Calculated properties

[r²SCAN] sodium copper cadmium sulfide NaCuCdS₂ [#156]: volume per atom = 20.0 Å^3/atom
[r²SCAN] Sr₃Pd intermetallic [#62]: number of electrons in occupied 4d states per Pd atom = 9.7, barycentre of the filled part of the Pd 4d band referenced to the Fermi energy = -2.73 eV
[HSE06] V₅Pr₄Si₄O₂₂ [#2] (remark: 4f levels left out): theoretical minimum direct band gap = 1.31 eV
[r²SCAN] MnCoNiIn [F-43m]: local magnetic moment on Mn = 3.62 μB, local magnetic moment on Co = 1.42 μB, local magnetic moment on Ni = 0.48 μB, local magnetic moment on In = -0.06 μB